Computed values

When B₂NaO₆Ta (space group No. 148) is calculated with r2SCAN, with faces that PET-OMat relaxed and DFT didn't, the formation energy of a 5 nm nanoparticle (slabs relaxed with an MLIP only) is -2.679 eV/atom. When HfNi₂P₂Ti (space group No. 31) (face: (1 2 0)) is calculated with r2SCAN, with faces that PET-OMat relaxed and DFT didn't, the formation energy of a 5 nm nanoparticle (slabs relaxed with an MLIP only) is -0.942 eV/atom. When B₂KO₆Sb (space group No. 148) is calculated with r2SCAN, with faces that PET-OMat relaxed and DFT didn't, the formation energy of a 5 nm nanoparticle (slabs relaxed with an MLIP only) is -2.153 eV/atom. We ran r2SCAN, with faces that PET-OMat relaxed and DFT didn't on H-LaBO3 (space group P21/m) and found that its formation energy of a 5 nm nanoparticle (slabs relaxed with an MLIP only) is -3.272 eV/atom. We ran r2SCAN, with faces that PET-OMat relaxed and DFT didn't on CuGd₂O₄ (space group No. 139) and found that its formation energy of a 5 nm nanoparticle (slabs relaxed with an MLIP only) is -2.782 eV/atom. We ran r2SCAN+rVV10, with faces that PET-OMat relaxed and DFT didn't on LiS₂Y (space group No. 164) (face: (0 0 1)) and found that its formation energy of a 5 nm nanoparticle (slabs relaxed with an MLIP only) is -2.002 eV/atom.